First-principles data

Calculations on MgIn₂GeN₄ (I4̄) with r²SCAN yield a cell volume per atom of 13.5 A^3/atom.
With r²SCAN, we obtain for a (101)-oriented surface of Bi₂MnScO₆ (C2/c) a surface energy σ of 0.89 J/m2.
Calculations on Sr3N2 (R-3c) with r²SCAN yield a cell volume per atom of 22.5 A^3/atom.
Calculations on hexagonal La₂O₃ with derived from r2SCAN and from the RPA on formation and cohesion (on r2SCAN's orbitals) yield a formation energy difference (RPA − DFT) of 0.08 eV atom⁻¹.
With HSE, we obtain for AlCrSbO₆ (P4₂nm) a calculated E_g (direct) of 2.34 eV, a theoretical density of 5.56 g/cm³ and a decomposition energy ΔE_d (compound minus competing phases) of 38 meV per atom.
With r²SCAN, we obtain for CoRu₃ (P6̄m2) a cell volume per atom of 12.9 A^3/atom.
With r²SCAN, we obtain for Fe₅Al₈ (I4̄3m) a net magnetic moment μ of 0.00 μB/atom.
With r²SCAN, we obtain for CeNiC2 (Amm2) a formation energy per atom of -0.34 eV atom⁻¹.
Experiment gives Fe (Im-3m) a band gap of 0 eV (a metal, no gap). Calculations on bcc Fe (double counting: fixed, bands: r2scan, kelvin: 600) with r2SCAN+DMFT at 600 K with a fixed double counting, paramagnetic yield a band gap of the paramagnetic state from DMFT of 0.0 eV.
With r2SCAN+rVV10, we obtain for a (201̄)-oriented surface of Ga₂Se₅ (C2/m) a surface energy σ of 0.15 J/m2.
Calculations on a (110)-oriented surface of inverse perovskite Sc₃AlC with r²SCAN yield a surface energy σ of 1.86 J/m2.
Calculations on a (100)-oriented surface of ScHf₄TaGe₄ (P4/m) with r²SCAN yield an electron work function of 3.48 eV.
With r²SCAN, we obtain for Ru₄Pt₃ (I4/mmm) a cell volume per atom of 14.3 A^3/atom.
Calculations on Ti₂NbZn (I4/mmm) with r²SCAN yield a cell volume per atom of 16.4 A^3/atom.
With r²SCAN, we obtain for Ti₃Zn (Pm3̄m) a highest magnetic moment on any atom of 0.61 μ_B, a saturation magnetization of 0.00 T, an absolute spin polarisation at the Fermi level of 0.00 % and an energetic preference for ferromagnetism over the lowest-lying alternative ordering of -14 meV per magnetic atom.
With PBEsol+DMFT at 600 K with a fixed double counting, paramagnetic, we obtain for Ti₆GaC₄ (Cmcm) a band gap of the paramagnetic state from DMFT of 0.0 eV, a mass enhancement m*/m from DFT+DMFT of 1.14, a DMFT electronic specific heat coefficient per formula unit of 14.6 mJ/(mol K²), a maximum DMFT instantaneous local moment √⟨m_z²⟩ of 1.58 μ_B and a largest long-time local moment (z component, paramagnetic DMFT) of 0.18 μ_B.